With r2SCAN, we obtain for Bf-TiB a mass density of 4.60 g/cm³, an energy above the convex hull of competing phases of 5 meV/atom, a cohesive energy per atom of 6.33 eV per atom and a density of states at the Fermi level of 0.46 per eV per atom. In experiments on TiB (Pnma), the density is 4.5 g/cm³ and the cohesive energy is 279 kcal/mol (298 K).

With r2SCAN+rVV10, we obtain for KBa7Fe4S16 in Pm a mass density of 4.05 g/cm³, a cohesive energy per atom of 4.57 eV per atom and a density of states at the Fermi level of 0.118 per eV per atom.

Calculations on Ag2ZnAlF7 weberite with r2SCAN yield a mass density of 5.28 g/cm³, an energy above the convex hull of competing phases of 1 meV/atom and a cohesive energy per atom of 4.08 eV per atom.

With r2SCAN, we obtain for LiBaScS3 in Cmcm a mass density of 3.63 g/cm³, an energy above the convex hull of competing phases of 3 meV/atom and a cohesive energy per atom of 4.91 eV per atom.

Calculations on NaSr5GeSe5 in P2 with r2SCAN yield a mass density of 4.25 g/cm³, an energy above the convex hull of competing phases of 36 meV/atom and a cohesive energy per atom of 4.19 eV per atom.

With r2SCAN, we obtain for CsMo3As3 in P63/m a mass density of 5.72 g/cm³, an energy above the convex hull of competing phases of 117 meV/atom, a cohesive energy per atom of 4.02 eV per atom and a density of states at the Fermi level of 0.70 per eV per atom.

With r2SCAN+rVV10, we obtain for Zr2InCBi in P-3m1 a mass density of 8.06 g/cm³, an energy above the convex hull of competing phases of 30 meV/atom, a cohesive energy per atom of 5.64 eV per atom and a density of states at the Fermi level of 0.36 per eV per atom.

With r2SCAN, we obtain for Ba2In2Ta2O9 in P-3m1 a mass density of 7.99 g/cm³, an energy above the convex hull of competing phases of 80 meV/atom and a cohesive energy per atom of 6.12 eV per atom.